Simulation summary

We ran r2SCAN on BaCaAu2Sn2 (P-3m1) and found that its Im ε_inter at ħω = 0.5 eV is 14, its Im ε_inter at ħω = 0.75 eV is 15, its Im ε_inter at ħω = 1 eV is 20, its Im ε_inter at ħω = 1.25 eV is 20, its Im ε_inter at ħω = 1.5 eV is 12 and its Im ε_inter at ħω = 2 eV is 18.

When La6Ag5Sn (No. 71) is calculated with r2SCAN, the width of the photon-energy range with hyperbolic dispersion is 0.00 eV and the average interband contribution to Im(ε) in the 800–2500 nm range is 34.

We ran r2SCAN+U on SrMn(PO4)2 (No. 147) and found that its electron effective mass in the ab plane is 20 m0 and its me* along c is 35 m0.

When Hf2Rh9Sn (No. 123) is calculated with r2SCAN, the Im ε_inter at ħω = 3 eV is 20 and the Im ε_inter at ħω = 5 eV is 10.

When Sr2SnGeTe4 (P2/m) is calculated with r2SCAN+rVV10, the C46 is 17.1 GPa.

We ran r2SCAN+U on Ga2TiF8 (No. 12) and found that its cell volume per atom is 13.3 Å³ per atom.

We ran r2SCAN+rVV10 on Na2SnGeP2 (No. 156) and found that its E(VB) − E(VB−1) is 0.25 eV.

We ran r2SCAN+rVV10 on MgZnSe2 (No. 115) and found that its electron effective mass in the ab plane is 0.17 m0 and its me* along c is 0.19 m0.